triclinic Re1 Se4 Tc2 (space group P1, triclinic); DFT-r2SCAN; magnitude of the spin contribution to the technetium magnetic moment in the presence of SOC 0.35 Bohr magnetons; total spin magnetic moment with spin-orbit coupling 0.96 μB per formula unit
Ta3Mo (space group P21/m); DFT-r2SCAN; modulus of elasticity in shear 74.5 GPa; Young's modulus E 200 GPa; lateral contraction ratio ν 0.35; ρ_calc 15.3 g/cc; hydrostatic bulk modulus 217 GPa; universal anisotropy factor AU 0.22
triclinic Cu1 F8 Hg2 Sr1 (space group P-1, triclinic); DFT-r2SCAN; atomic volume 14 A^3/atom
Sc2Zr3Si4 (space group P21/c); DFT-r2SCAN; interband ε2 at 3 eV 13; interband ε2 at 5 eV 11
cubic Ba2LuCmO6 (space group Fm-3m, cubic); DFT-r2SCAN; total moment μ_tot 5 μB per formula unit; μ0M 0.36 T; spin polarization at the Fermi level 100 %
orthorhombic Al1 S5 Sr2 Y1 (space group Cmc21, orthorhombic); DFT-r2SCAN; average Sr Bader charge 1.56 e; average Y Bader charge 2.01 e; average Al Bader charge 2.33 e; average S Bader charge -1.49 e
cubic F6 Mn1 Nb1 (space group Fm-3m, cubic); DFT-HSE06; computed smallest direct band-gap energy Eg,dir 2.27 eV
monoclinic Al1 Cu1 Ge2 S6 (space group C2/c, monoclinic); DFT-r2SCAN; atomic volume 22 A^3/atom
monoclinic Cs5 Fe1 O4 (space group P21/c, monoclinic); DFT-HSE06; maximum absolute local magnetic moment on Fe (atomic-sphere integration) 3.74 Bohr magnetons; maximum absolute local magnetic moment on O (atomic-sphere integration) 0.19 Bohr magnetons
tetragonal Fe6 Ir1 Pt1 (space group P4/mmm, tetragonal); DFT-r2SCAN; interband ε2 at 3 eV 15; interband ε2 at 5 eV 6.9
lawsonite (CaAl2Si2O7(OH)2·H2O) (space group Pnma, orthorhombic); DFT-r2SCAN; NN H–O separation 0.96 Å; NN Si–O separation 1.62 Å; NN Al–O separation 1.87 Å; NN Ca–O separation 2.38 Å
monoclinic Ba1 La1 N4 (space group C2, monoclinic); DFT-r2SCAN; ratio of absorption cross-section to particle volume for a small sphere suspended in water at wavelengths of 400 to 700 nm 40 μm²/μm³; ratio of absorption cross-section to particle volume for a small sphere suspended in water at wavelengths of 700 to 1350 nm 8.1 μm²/μm³
orthorhombic Co1 Mn1 Ni4 (space group Pmmm, orthorhombic); DFT-r2SCAN; Mn magnetic moment 3.54 Bohr magnetons; Co magnetic moment 2.03 Bohr magnetons
VMo4 (space group R-3m); DFT-r2SCAN; wavelength of the dip in R(λ) 400 nm; reflectivity at the dip wavelength 55 %
Ba2BiAlS5 (space group Cmc21); r²SCAN+rVV10; energy above hull (E_hull) 33 meV/atom; cohesive energy 4.55 eV atom⁻¹; ρ_calc 4.67 g/cc; formation energy with SOC -1.611 eV atom⁻¹
monoclinic C8H20Br4N2Pb (space group P21/c, monoclinic); r²SCAN+rVV10; energy above hull (E_hull) 111 meV/atom; cohesive energy 3.92 eV atom⁻¹; ρ_calc 2.71 g/cc; formation energy with SOC -0.287 eV atom⁻¹